ordered Hf0.5Ti0.5O2 in I-4m2, No. 119, +3% axial strain in the [001] direction by GW (G0W0 from PBE) → calculated direct gap Eg,dir 4.343 eV
Rb4GaVF12 in P-3m1, No. 164, +1.5% axial strain in the [0001] direction by HSE06 → calculated direct gap Eg,dir 2.831 eV
Sr2HgB2O6 in R-3m, on the lattice of Ba2HgB2O6 by mBJ → calculated direct gap Eg,dir 3.097 eV
rhombohedral potassium niobate in R3m, No. 160 by GW (G0W0 from PBE) → calculated direct gap Eg,dir 4.834 eV
GaAl3Sb4 in R3m, +1.5% biaxial strain in the (0001) plane by mBJ → calculated direct gap Eg,dir 0.792 eV
ordered MoSe0.25Te1.75 in P3m1, No. 156 by HSE06@PBE → calculated direct gap Eg,dir 1.152 eV
YScInN3 in P3m1, No. 156, under uniaxial strain of -3% in the [0001] direction, other dimensions fixed by HSE06 → calculated direct gap Eg,dir 3.181 eV
KSbF6 in P42/mcm, at 10 GPa by PBEsol+D3(BJ) → calculated direct gap Eg,dir 5.282 eV
Si3H in P-3m1, No. 164, biaxially strained by +2% in the (0001) plane by TASK → calculated direct gap Eg,dir 1.801 eV
yttrium indium oxide (YInO3) in R32, No. 155 by GW (G0W0 from PBE) → calculated direct gap Eg,dir 4.223 eV
defect chalcopyrite zinc indium telluride, biaxially strained by -1% in the (001) plane by LDA → calculated direct gap Eg,dir 0.815 eV; vs observed: unstrained ZnIn2Te4 (I-4): smallest direct gap 1.87 eV (reflectivity)
orthorhombic NaTaO3 in Pnma, at 2 GPa by PBEsol → calculated direct gap Eg,dir 2.725 eV; vs observed: NaTaO3 (perovskite, Pnma) at ambient pressure: band gap 4.0 eV (approximate)